Computed values

compound	symmetry	system	method	E_surf [J/m^2]
Ag₂ZnMnO₄	P2/m	(31-1)-oriented surface	r²SCAN+U	1.11